Calculated properties

## corundum (Al$_2$O$_3$), As$_{Al}$, charge +1, spin 1/2, about C3 symmetry, nucleus: Al with 6 O at 1.82 to 1.99 Å, 2.86 Å from the atom with the most spin, mean of 3 alike
hybrid DFT (HSE06) results
remark: this charge is never the stable one; the isotropic part lacks core polarization
smallest-magnitude principal value of the ²⁷Al hyperfine tensor: -4.09 MHz
intermediate-magnitude principal value of the ²⁷Al hyperfine tensor: -5.19 MHz
principal ²⁷Al hyperfine coupling of largest magnitude: -5.47 MHz